Computed values

| Compound | Symmetry | Case | Functional | Remark | Result |
|---|---|---|---|---|---|
| bare anatase TiO2(101) | - | C atom (bonded to 3 H and C) of intact adsorbed BuSH, coverage 0.86 per nm² | PBEsol ΔSCF on r²SCAN+rVV10 geometries | not checked against measurements | core-level C 1s binding-energy shift (relative to C bonded to 3 H and C in gaseous BuSH) -0.61 eV |
| Sb-for-Si substitutional defect at the coincidence heterointerface between C54 TiSi2(001) and two stacked graphene sheets | - | solute coverage 1 atom/0.59 nm², coincidence of 1:4 surface cells, twist angle 0.1°, in-plane strain in graphene of -2.8% and -3.4%, axes ordered a < b < c | r²SCAN+rVV10 | not checked against measurements; an idealized interface, with no sites tried inside the graphene; the fracture surfaces are metastable | fracture-surface segregation energy of a substitutional solute relative to bulk TiSi2, solute on the TiSi2 side (negative if bound) -1.59 eV |
| rutile TiO2 with 2 Al for Ti and 1 Mo for Ti in 16 formula units | - | lowest arrangement found, stress-free, space group Cm, the ideal rutile cell's axes a ≤ b | r²SCAN+rVV10 | not checked against measurements; functionals disagree on whether it's polar; undoped rutile TiO2 comes out much too soft; includes local shifts around the defects | average polar displacement of Ti along a 0.005 Å; average b-axis polar displacement of titanium atoms 0.005 Å; average polar shift of Ti in the c direction 0.022 Å |
| NbAl3 | I4/mmm | dissolved Ag, rich limits set by the pure elements or spontaneous vacancies, ignoring other compounds | PBEsol on r²SCAN geometries | the same calculation in r2SCAN missed its lab check | equilibrium Ea for Al-vacancy-assisted diffusion from the ground-state site, Nb-rich 3.37 eV; equilibrium Ea for Al-vacancy-assisted diffusion from the ground-state site, Al-rich 4.18 eV |
| amorphous Ga-Zn-O with Ga:Zn = 2:1 | - | Ga atom (neighbours O at 1.81, 1.87 and 1.91 Å; nearest metal Zn at 3.00 Å; 1.74 Å from the defect) with the most spin in its sphere at an O vacancy (charge +1; the missing O was bonded to 2 Ga and 1 Zn; nearest metals Ga at 1.7 Å, Ga at 1.8 Å, Zn at 2.1 Å, Zn at 3.1 Å and Ga at 3.3 Å) | r²SCAN | a learned potential made the glass; this form is never the stable one in HSE06 | integrated s spin density within the atom's PAW sphere 0.085 electrons; p-projected spin density integrated over the atomic PAW sphere 0.085 electrons; d-orbital spin population in the atom's PAW sphere 0.010 electrons |
| gas-phase ligand-exchange intermediate (reactants Rh(CH2CHCH2)3 + Zn(C2H5)2, products Rh(CH2CHCH2)2(C2H5) + Zn(CH2CHCH2)(C2H5)) | - | multiplicity 1, old and new bonds coexisting, off-pathway | PBE0-D3(BJ)//ωB97X-D3(BJ) | not checked against measurements | H_rel (298 K, separated reactants as zero) 1.1 kJ mol⁻¹ |
| ordered In0.5Al0.5P | P-4m2, no. 115 | Er replacing Al, growth conditions chosen to minimise the dopant's formation energy, chemical potentials of -3.66 eV (Er) and -1.49 eV (Al) referenced to the elements | r²SCAN with HSE06 band edges | the guest's 4f shell is frozen; not checked against measurements | formation energy E_f of the defect with charge 0 for a Fermi level at the top of the valence band 1.67 eV; formation energy (EF = Eg/2) 1.67 eV |
| pristine AlN (10-10) facet | - | Hf atom (bonded to 4 N, and to 2 N of the surface) of intact adsorbed Hf(NMe2)4, surface coverage 0.59 nm⁻² | r²SCAN on r²SCAN+rVV10 geometries | partly dissociated, with a bond stretched by over 18% | ground-state QTAIM charge of Hf 2.42 e; final-state Bader charge of Hf, including the core-hole charge 2.36 e; screening electrons gained by the adsorbate with the core hole (Bader count, which overstates charge transfer) 0.45 |
| amorphous Ga-Zn-O with Ga:Zn = 5:1 | - | Ga atom (neighbours O at 1.85, 1.85, 1.86 and 1.87 Å; nearest metal Ga at 3.06 Å; 4.67 Å from the defect) at an O vacancy with one H 2.3 Å away (charge 0; as H on metal; the missing O was bonded to 3 Ga; the metals nearest to the vacant site are Ga at 1.8 Å, Ga at 2.0 Å, Ga at 2.2 Å, Ga at 3.1 Å and Zn at 3.4 Å) | LAK on r²SCAN geometries | not checked against measurements; a learned potential made the glass; the isotropic part lacks core polarization; this form is never the stable one in HSE06 | a_iso for ⁶⁹Ga 52.4 MHz; ⁶⁹Ga principal hyperfine coupling (smallest in magnitude) 49.8 MHz; principal ⁶⁹Ga hyperfine coupling constant of intermediate magnitude 50.3 MHz; largest-magnitude principal value of the ⁶⁹Ga hyperfine tensor 57.3 MHz |
| Ir | Fm-3m, no. 225 | kink in a step parallel to the [1-10] direction on the (110) facet, 8-fold coordinated Ir site (neighbors within 3.25 Å) on vicinal (10 11 -2) with 10.1 Å wide terraces and a kink–kink distance of 10.8 Å, no reconstruction | GGA-PBEsol | - | displacement u⊥ from the bulk lattice site (normal to the vicinal plane, positive outwards) -0.08 Å; mean signed deviation of bond lengths from their bulk values -1.5 %; mean energy of the filled d states (EF set to zero) -3.08 eV |
| a single Pt adatom at a close-packed step of V(110) | - | - | transition-state theory on PBEsol | the same calculation in r2SCAN+rVV10 missed its lab check on barriers | jump rate per path parallel to the step at its foot, 25 °C 30000 s⁻¹; jump rate per path parallel to the step at its foot, 100 °C 1.1e+06 s⁻¹; jump rate per path parallel to the step at its foot, 250 °C 6.3e+07 s⁻¹; jump rate per path parallel to the step at its foot, 400 °C 6.1e+08 s⁻¹ |
| beta-Ga2O3 | - | Cd replacing Ga, lowest-energy configuration for each charge state | DD-r²SCAN | not checked against measurements | (+/0) defect level above the top of the valence band 1.26 eV; rate of change with pressure of ET − EV for the (+1/0) level -4 meV/GPa; shift per unit pressure of the (+1/0) trap depth measured from the conduction band edge, EC − ET 49 meV/GPa |
| cubic In2O3 | - | Tc replacing In, spin-1 defect with charge +2, at the indium site surrounded by 6 oxygen atoms at an average of 2.19 Å, symmetry close to C2 | HSE | - | N↑ − N↓ summed over all In atoms 0.05 electrons; N↑ − N↓ summed over all O atoms 0.38 electrons; N↑ − N↓ summed over all Tc atoms 1.57 electrons |
| thermal ALD of Ru on Ru(10-15) from Ru(PhEt)(chd), then O3, then H2 | - | doses: 10 Pa for 2 s then 100 Pa for 10 s then 100 Pa for 10 s, with 5 s purges, PhEt: ethylbenzene, chd: 1,3-cyclohexadiene | a mean-field microkinetic model on RPBE//rev-vdW-DF2 (worse than guessing on published processes) | this model missed its lab check; every site acts as a step edge in the model; the precursor already loosens a ligand as it lands; the model has no sink for the precursor's carbon, so any that stays limits growth; etching; that may be false, as this functional puts deposition too far uphill; the outcome rests on a by-product's vapour pressure, which is very unsure; etching may be this functional's error | net per-cycle Ru growth at 400 °C -21000 atoms/nm² |
| wurtzite GaN | P63mc, no. 186 | complex of Ge replacing Ga and Mg replacing Ga, charge 0, atom: N with 1 Ge at 1.84 Å, 2 Ga at 1.95 to 1.96 Å and 1 Mg at 2.07 Å, 1.8 Å from the defect | r²SCAN ΔSCF | such values missed their lab check | N 1s BE shift vs. pristine crystal 0.03 eV; N 1s BE shift due to initial-state effects, relative to the perfect lattice -0.09 eV; core-hole screening component of the nitrogen 1s XPS chemical shift vs. the defect-free crystal 0.12 eV |
| the gas-phase protolysis MoCl2I3 + HI → MoClI4 + HCl | - | - | PBE0-D3(BJ)//ωB97X-D3(BJ) | the same calculation in ωB97M-V missed its lab check on activation energies | ΔH‡(298 K) relative to separated reactants on the doublet surface 16.4 kJ mol⁻¹ |
| adsorbate-free monoclinic ZrO2(-111) surface | - | ordered monolayer of the amine C10H6F17N (R-NH2 → RNH2*, R = 1H,1H,2H,2H-perfluorodecyl), molecular coverage 3.38 nm⁻², 3 per periodic cell | BEEF-vdW on rev-vdW-DF2 geometries | this kind of calculation missed its lab check; such changes were mostly too negative | change in work function after coating, taken as the vacuum-level step with band bending neglected -1.00 eV |
| amorphous In-Ga oxide (In:Ga = 1:2) | - | O atom (bonded to 3 In; 3.41 Å from the defect) at an O vacancy (charge +2; the missing O was bonded to 2 Ga; nearest metals Ga at 2.2 Å, Ga at 2.7 Å, Ga at 2.9 Å, In at 3.4 Å and In at 3.5 Å) | HSE06 on r²SCAN geometries | such values missed their lab check; a learned potential made the glass | ¹⁷O quadrupolar coupling constant C_Q 5.04 MHz |
| zinc-blende InP | F-43m | Sn on In's site next to interstitial H, charge 0, C3v symmetry, local vibrational mode: the highest of 4, mainly a stretch of P-H | RPBE at r²SCAN's lattice | - | harmonic vibrational frequency (64-site supercell, single k-point) 2110 cm^-1 |
| bare Rh(111) | - | ordered monolayer of the carboxylic acid C3H6O2 (R-COOH → RCOO* + ½ H2, R = ethyl), 4.02 molecules per nm², 1 per cell | optB88-vdW on rev-vdW-DF2 geometries | this kind of calculation missed its lab check; such changes were mostly too negative; noisy by about 0.05 eV | coating-induced work function change -1.51 eV |
| ceria (CeO2) | - | Ni replacing Ce | DD-RSH-CAM | this charge state isn't settled | minimum Ni–O interatomic distance in charge state 0 2.03 Å; displacement of Ni from the lattice site in charge state 0 0.66 Å; minimum Ni–O interatomic distance in charge state -2 2.00 Å; displacement of Ni from the lattice site in charge state -2 0.80 Å |
| YAG (Y3Al5O12) | Ia-3d, no. 230 | Re replacing Al, lattice site of multiplicity 16 and Wyckoff letter a, bonded to 6 O, bond lengths averaging 1.92 Å | HSE | spin-orbit coupling matters here, and is left out; less sure for a partly filled d or f shell; the carriers may be the host's own; a charge may not be stable; the host's gap may be too narrow | (4+/3+) defect level above the top of the valence band 0.41 eV; (4+/3+) defect level below the bottom of the conduction band 5.87 eV |
| C substituting for O, with H added, near the a-HfO2/a-In3GaZn2O8 interface | - | depth in a-In3GaZn2O8 = 2.5 Å, relative to interface 1 | HSE | one site in one model; one charge is only metastable; the glass itself may hold the carrier; includes a wider rearrangement of the stack; this method missed its lab check | ε(+2/+1) − E_VBM, a-In3GaZn2O8 2.33 eV; ε(+1/0) − E_VBM, a-In3GaZn2O8 3.09 eV |
| amorphous Ga-Zn-O with Ga:Zn = 1:2 | - | O atom (bonded to 1 Ga and 2 Zn; 3.51 Å from the defect) at an O vacancy holding two H (charge +2; as one H on metal and a hydroxyl; the missing O was bonded to 1 Ga and 3 Zn; nearest metals Zn at 1.7 Å, Zn at 2.0 Å, Zn at 2.9 Å, Ga at 3.0 Å and Zn at 3.1 Å) | r²SCAN | not checked against measurements; a learned potential made the glass; includes a lasting rearrangement of the glass; without the cell's charged background, about 0.2 eV higher per unit of positive charge; with the core hole its sign may differ | O 1s binding energy shift in the initial-state approximation, relative to the O mean in the pristine film -0.61 eV; change in the atom's initial-state O 1s binding energy on introducing the defect 0.16 eV |
| outward diffusion of C at the Si/Ti-terminated C54-TiSi2(131) surface | - | axes a < b < c, 1.4 C atoms/nm², from its most stable site up to 2.15 Å deep to that on the surface | RPBE on rescaled rev-vdW-DF2 geometries | not checked against measurements; a host atom moved far off its site; a lower minimum on the inner side makes the barrier from there higher; the highest saddle may be that of a move along the surface; the saddle leads to a state with a displaced host atom | overall ΔE‡ (no ZPE correction) 0.26 eV |
| Si2H6* + Br* → SiH3SiH2* + HBr* on Mo3Si(110) (Si termination, precovered with 7.4 Br per nm²) | - | simulation cell of 1.35 nm² in the surface plane | r²SCAN+rVV10//rev-vdW-DF2 | the same calculation in rev-vdW-DF2 missed its lab check on clean surfaces' barriers; the layer rearranges into a higher form than its reference, and a lower one may exist; an adsorbed state may be short-lived; the barrier may be too low, as DFT didn't follow the whole path | reverse barrier height, Eb,rev, from products at infinite separation on the surface 1.16 eV |
| adsorbate-free α-Al2O3(0001) | - | band of the rock of CH3 bonded to Si (the highest in wavenumber of 4 such; 3 modes per cell) at the reacting site after the step SiMe3Cl → SiMe3* + Cl*, lateral cell size 1.4 nm² | GGA-PBEsol | not checked against measurements; other bonds also changed, which the equation doesn't show; the product may have lower forms; rough, from few k-points | infrared intensity per cell, sum of the two in-plane polarizations 450 km/mol |
| near-interface O vacancy in a-Al2O3/β-Ga2O3(-201) | - | at a depth of 3.7 Å in amorphous Al2O3 from interface 1, 3-fold coordinated by Al | HSE | one site in one model; one charge is only metastable; a lower structure may be missing; this method missed its lab check | ε(+2/0) − E_VBM, a-Al2O3 3.53 eV; trap depth below the conduction band of amorphous Al2O3, +2/0 transition 1.91 eV |
| Mo_ads on the Mo/Si-terminated (110) surface of MoSi2 (C11b) | - | surface reconstruction not considered | RPBE + transition-state theory with r²SCAN vibrations | the same calculation in r2SCAN missed its lab check on pure metals' adatoms; its lowest form is Mo on Si's site plus Si adatom; uses lower magnetic states in which it wasn't relaxed; this ideal face wouldn't be stable in equilibrium | base-10 logarithm of the defect diffusion coefficient (cm²/s) across [-110] at 300 °C -17.1 |
| 4H-SiC | P63mc, no. 186 | complex of Cl replacing C and vanadium replacing Si, 4H polytype, charge 0, spin 1, on the quasi-cubic site of C and the quasi-cubic site of Si, about Cs symmetry, nucleus: Si with 4 C at 1.84 to 1.93 Å, 2.7 Å from the atom with the most spin, mean of 2 alike | HSE | - | ∫(ρ↑ − ρ↓) dV over the atom's Voronoi cell 0.016 electrons; PAW-sphere s spin population of the atom 0.004 electrons; p-projected spin magnetization within the atom's PAW sphere 0.001 electrons; d-orbital spin population in the atom's PAW sphere 0.005 electrons |
| cleavage by aqueous H3PO4 of the Mo–N bond in a MoO2(OH)-NHMoO2OH cluster modeling the oxidized surface of molybdenum nitride | - | microsolvated by 3 extra waters, 1 mol/L etchant, metal binds the entering ligand first | ωB97M-V/SMD//B3LYP-D4 | this method missed its lab check; includes the metal's uptake of water; the metal may hold too few waters; forms with a further bridge, which can be much lower, were left out | Gibbs energy change ΔG for forming the prereaction complex from the separated reactants at 25 °C -8.6 kJ mol⁻¹; first transition-state free energy referenced to the reactants at infinite separation (molybdenum–oxygen bond formation, 25 °C) 1.4 kJ mol⁻¹; ΔG of the first intermediate (bond unbroken, new non-aqua ligand on the metal) vs. separated reactants at 25 °C -10.6 kJ mol⁻¹; free energy of intermediate 2, with the bond unbroken and a new non-aqua ligand on the metal centre, relative to the isolated reactants at 25 °C -41.6 kJ mol⁻¹; ΔGPC relative to isolated reactants (T = 25 °C) -73.6 kJ mol⁻¹ |
| the gas-phase abstraction SiH2Cl2 + Br → SiHCl2 + HBr | - | - | ωB97X-D3(BJ) | - | entropy change of the reaction at 298 K and 1 bar 33.3 J/(mol K); vibrational zero-point term in ΔrH -8.9 kJ mol⁻¹ |